First-principles data

[EAM (force field)] W3Co2Al3 [P-62m]: average volume per atom = 16.0 Å³/atom
[GGA-PBEsol] In6BAs7 [R3m]: formation energy per atom = -0.01 eV per atom